First-principles data

Crystal & Space group & Case & Method & Remark & Surface energy [J/m²] \\
\hline
Cr3Rh7 & C2/m & (110) surface, 14.4 Å film & r2SCAN & not the ground state; doubtful: it includes the strain energy of another functional's geometry & 2.5 \\
Cu3Ag4 & C2/m & (001) surface, film 22.6 angstroms in thickness & SCAN+rVV10 & doubtful: it includes the strain energy of another functional's geometry & 1.3 \\
TiSc4O4Se4 & C2/m & (100) surface, film 19.7 angstroms in thickness & HSE12s & doubtful: it includes the strain energy of another functional's geometry & 0.9 \\
MgZn4Se5 & I-4 & (100) surface, 4.5 Å film & LDA & doubtful: it includes the strain energy of another functional's geometry & 0.7 \\
ordered Rb0.4Na0.6Br & C2/m & (010) surface, film 6.7 angstroms in thickness & PBEsol & - & 0.2 \\
PtY2Te & R-3m & (10-10) surface, film 10.6 angstroms in thickness & HISS & doubtful: it includes the strain energy of another functional's geometry & 1.1 \\
GaCu2Ca2 & C2/c & (100) surface, film 13.7 angstroms in thickness & LDA & doubtful: it includes the strain energy of another functional's geometry & 0.9 \\
Al5Ti & Cmmm & (010) surface, film 12.5 angstroms in thickness & PBEsol & - & 1.1 \\